Simulation summary

According to r2SCAN, RuCuGa2 [Cmme] has an electronic density of states at the Fermi level N(E_F) of 0.31 per eV per atom.
At the r2SCAN+rVV10 level, GeSbSe [Pnna, orthorhombic] shows an electron occupation of the 4s subshell per germanium atom of 1.4, a band center ε_4s − E_VBM of occupied Ge states of -8.79 eV, an electron occupation of the 4p subshell per germanium atom of 2.4, an electron occupation of the 5s subshell per antimony atom of 1.7, a band center ε_5s − E_VBM of occupied Sb states of -8.43 eV and an electron occupation of the 5p subshell per antimony atom of 3.1.
At the r2SCAN+rVV10 level, Tl2AgScCl6 [I4/m, tetragonal] shows a cell volume per atom of 26 A^3/atom.
According to r2SCAN, Ra3Rh(CN)3 [P63/m] has an electron occupation of the 4d subshell per rhodium atom of 8.1, a band center ε_4d − E_VBM of occupied Rh states of -3.28 eV, an electron occupation of the 2p subshell per carbon atom of 2.7, a band center ε_2p − E_VBM of occupied C states of -5.82 eV, an electron occupation of the 2p subshell per nitrogen atom of 3.9 and a band center ε_2p − E_VBM of occupied N states of -5.46 eV.
According to r2SCAN, Eu3Ga8 [Immm, orthorhombic] has a K_0 of 56 GPa.
According to r2SCAN+rVV10, FrRbO2 [C2/c, monoclinic] has a calculated bandgap of 1.9 eV.
According to r2SCAN, Sr2Au3Sn5 [Ibam] has a cell volume per atom of 26 A^3/atom.
At the HSE06 level, Cs2PaUO6 [Fm-3m, cubic] shows a calculated bandgap of 3.8 eV.
According to r2SCAN+U, MnAlCrO4 [Imma] has a net magnetic moment μ of 0.3 μB per atom. As measured, MnAlCrO4 (spinel, Fd-3m) has a saturation moment per atom of 0.179 μB (0 K).
At the HSE06 level, Tl3VO4 [Imm2] shows a calculated bandgap of 3.4 eV.
At the r2SCAN level, MoPd6Pt2 [C2/m] shows a real part of the dielectric function at 633 nm of -20 and an ε_2 at 633 nm of 38.
According to r2SCAN with spin–orbit coupling, C9H9BrN2O4 [P-1, triclinic] has a bandgap (r2SCAN, SOC included) of 2.53 eV.